crystal & space group & case & method & remark & Hf 4f XPS chemical shift relative to the defect-free host [eV] \\
\hline
monoclinic HfO$_2$ & P2$_1$/c, #14 & Bi replacing Hf (Bi$_{Hf}$), charge -1, atom: Hf with 7 O at 1.99 to 2.25 Å, 3.9 Å from the defect & HSE06 ΔSCF on r2SCAN geometries & such values missed their lab check, which had only other elements; the frozen core may make Hf's shifts 10 to 20% too large & -0.32 \\